DFT results

Cu₈HgMn₇O₁₆ in P1̄; r²SCAN+U; bulk modulus 121 GPa